{"formula": "rhombohedral B2NP (11-20)", "sg": "R3m, rhombohedral", "case": "film thickness 8.7 Å", "xc": "GGA-PBE", "average nearest-neighbor distance ⟨dNN⟩ [angstrom]": 1.638, "film thickness (nucleus to nucleus) [angstrom]": 8.145, "shortest interatomic contact [angstrom]": 1.487}
{"formula": "GaAlO3", "sg": "R-3", "case": "(10-11) surface, 16.3 Å film", "xc": "GGA-PBE", "average nearest-neighbor distance ⟨dNN⟩ [angstrom]": 1.861, "film thickness (nucleus to nucleus) [angstrom]": 16.07, "shortest interatomic contact [angstrom]": 1.758}
{"formula": "tetragonal HfZrO4 (1 1 0)", "sg": "I4_1/a, tetragonal", "case": "film thickness 7.2 Å", "xc": "GGA-PBE", "average nearest-neighbor distance ⟨dNN⟩ [angstrom]": 2.020, "film thickness (nucleus to nucleus) [angstrom]": 5.687, "shortest interatomic contact [angstrom]": 2.002}
{"formula": "NaZnSb", "case": "(100) surface slab, ≈11 Å thick, Na → Li substitution at the outermost Na sites", "xc": "GGA-PBEsol", "average nearest-neighbor distance ⟨dNN⟩ [angstrom]": 2.781, "out-of-plane distance between the outermost atoms [angstrom]": 9.036, "distance from a substituent to the closest unsubstituted atom of the slab [angstrom]": 2.870}
{"formula": "rhombohedral Au2In3Sn (10-11)", "sg": "R-3m, rhombohedral", "case": "film thickness 4.0 Å", "xc": "GGA-PBEsol", "average nearest-neighbor distance ⟨dNN⟩ [angstrom]": 2.776, "film thickness (nucleus to nucleus) [angstrom]": 3.261, "shortest interatomic contact [angstrom]": 2.743}
{"formula": "ZnSiCS", "case": "(11-20) film, about 8 Å thick (on the ordered crystal's own axes), with Te for the outermost S", "xc": "GGA-PBEsol", "average nearest-neighbor distance ⟨dNN⟩ [angstrom]": 1.998, "out-of-plane distance between the outermost atoms [angstrom]": 8.660, "distance from a substituent to the closest unsubstituted atom of the slab [angstrom]": 2.502}
{"formula": "TiO2(B)", "sg": "C2/m", "case": "(100) surface, 5.9 Å film", "xc": "GGA-PBE", "average nearest-neighbor distance ⟨dNN⟩ [angstrom]": 1.854, "film thickness (nucleus to nucleus) [angstrom]": 4.109, "shortest interatomic contact [angstrom]": 1.804}
{"formula": "Ni3N", "sg": "P6322", "case": "(11-20) surface, 9.2 Å film", "xc": "GGA-PBE", "average nearest-neighbor distance ⟨dNN⟩ [angstrom]": 1.852, "film thickness (nucleus to nucleus) [angstrom]": 8.116, "shortest interatomic contact [angstrom]": 1.792}
{"formula": "Ni2AuAlSb2", "sg": "R3m", "case": "(11-20) surface, 8.3 Å film", "xc": "GGA-PBEsol", "average nearest-neighbor distance ⟨dNN⟩ [angstrom]": 2.487, "film thickness (nucleus to nucleus) [angstrom]": 6.518, "shortest interatomic contact [angstrom]": 2.367}
{"formula": "CuPt-ordered GaAlAs2 (11-20)", "case": "film thickness 18.0 Å", "xc": "GGA-PBEsol", "average nearest-neighbor distance ⟨dNN⟩ [angstrom]": 2.442, "film thickness (nucleus to nucleus) [angstrom]": 16.52, "shortest interatomic contact [angstrom]": 2.420}
{"formula": "monoclinic WMoSTe3", "sg": "Cm, monoclinic", "case": "two-dimensional crystal, 1-layer", "xc": "PBE+D3(BJ)", "average nearest-neighbor distance ⟨dNN⟩ [angstrom]": 2.565, "out-of-plane distance between the outermost atoms [angstrom]": 3.778, "unit-cell edge length a [angstrom]": 3.411, "lattice parameter b [angstrom]": 5.896}
{"formula": "orthorhombic Pt2GeSi (1 0 0)", "sg": "Pmn2_1, orthorhombic", "case": "film thickness 5.5 Å", "xc": "GGA-PBE", "average nearest-neighbor distance ⟨dNN⟩ [angstrom]": 2.426, "film thickness (nucleus to nucleus) [angstrom]": 3.812, "shortest interatomic contact [angstrom]": 2.387}
{"formula": "α-MoB2", "sg": "P6/mmm", "case": "(10-11) surface, 4.1 Å film", "xc": "r²SCAN", "average nearest-neighbor distance ⟨dNN⟩ [angstrom]": 1.842, "film thickness (nucleus to nucleus) [angstrom]": 2.582, "shortest interatomic contact [angstrom]": 1.657}
{"formula": "tetragonal Na2HgO2 (1 1 0)", "sg": "I4/mmm, tetragonal", "case": "film thickness 9.8 Å", "xc": "GGA-PBE", "average nearest-neighbor distance ⟨dNN⟩ [angstrom]": 2.145, "film thickness (nucleus to nucleus) [angstrom]": 7.548, "shortest interatomic contact [angstrom]": 2.008}
{"formula": "cubic TiRuTe (1 1 0)", "sg": "F-43m, cubic", "case": "film thickness 6.4 Å", "xc": "r²SCAN", "average nearest-neighbor distance ⟨dNN⟩ [angstrom]": 2.544, "film thickness (nucleus to nucleus) [angstrom]": 4.812, "shortest interatomic contact [angstrom]": 2.394}
{"formula": "TaW2", "case": "(001) surface slab, thickness ≈ 14 Å, indexed as {110} in the underlying cubic cell, Re substituted for the outermost W", "xc": "GGA-PBEsol", "average nearest-neighbor distance ⟨dNN⟩ [angstrom]": 2.661, "out-of-plane distance between the outermost atoms [angstrom]": 11.00, "distance from a substituent to the closest unsubstituted atom of the slab [angstrom]": 2.635}
{"formula": "hexagonal Y2Sc2Si3 (11-20)", "sg": "P-6m2, hexagonal", "case": "film thickness 7.1 Å", "xc": "GGA-PBEsol", "average nearest-neighbor distance ⟨dNN⟩ [angstrom]": 2.638, "film thickness (nucleus to nucleus) [angstrom]": 5.305, "shortest interatomic contact [angstrom]": 2.482}
{"formula": "orthorhombic HfWCo2Si2 (0 1 0)", "sg": "Pmc2_1, orthorhombic", "case": "film thickness 21.2 Å", "xc": "GGA-PBE", "average nearest-neighbor distance ⟨dNN⟩ [angstrom]": 2.396, "film thickness (nucleus to nucleus) [angstrom]": 19.98, "shortest interatomic contact [angstrom]": 2.259}
{"formula": "B2 CoTi (1 1 0)", "case": "film thickness 6.3 Å", "xc": "GGA-PBE", "average nearest-neighbor distance ⟨dNN⟩ [angstrom]": 2.494, "film thickness (nucleus to nucleus) [angstrom]": 4.324, "shortest interatomic contact [angstrom]": 2.405}
{"formula": "body-centered cubic Sr (1 1 0)", "case": "film thickness 9.9 Å", "xc": "GGA-PBEsol", "average nearest-neighbor distance ⟨dNN⟩ [angstrom]": 3.966, "film thickness (nucleus to nucleus) [angstrom]": 6.405, "shortest interatomic contact [angstrom]": 3.966}
{"formula": "TiSi2", "case": "(001) surface slab, ≈7 Å thick, Si → Sn substitution at the outermost Si sites", "xc": "GGA-PBEsol", "average nearest-neighbor distance ⟨dNN⟩ [angstrom]": 2.572, "out-of-plane distance between the outermost atoms [angstrom]": 6.407, "distance from a substituent to the closest unsubstituted atom of the slab [angstrom]": 2.759}
{"formula": "GeSiC", "sg": "P3m1", "case": "(11-20) surface, 10.0 Å film", "xc": "GGA-PBE", "average nearest-neighbor distance ⟨dNN⟩ [angstrom]": 1.942, "film thickness (nucleus to nucleus) [angstrom]": 10.86, "shortest interatomic contact [angstrom]": 1.818}
{"formula": "GeO2", "sg": "P43212", "case": "(100) surface, 7.5 Å film", "xc": "GGA-PBEsol", "average nearest-neighbor distance ⟨dNN⟩ [angstrom]": 1.765, "film thickness (nucleus to nucleus) [angstrom]": 4.925, "shortest interatomic contact [angstrom]": 1.755}
{"formula": "hexagonal Au2InGa2 (0001)", "sg": "P6_3/mmc, hexagonal", "case": "film thickness 13.2 Å", "xc": "GGA-PBE", "average nearest-neighbor distance ⟨dNN⟩ [angstrom]": 2.661, "film thickness (nucleus to nucleus) [angstrom]": 10.95, "shortest interatomic contact [angstrom]": 2.582}